Compound	Space group	Theory	Oxidative stability limit versus sodium [V]	Lower limit of the electrochemical stability window vs. Na [V]	First-step Na extraction capacity [mAh/g]	Specific capacity for the first step of reduction by sodium [mAh/g]	ESW width vs Na [V]
Na2SnO3 (sodium tin oxide)	#12	r2SCAN+rVV10	3.01	0.31	252	252	2.70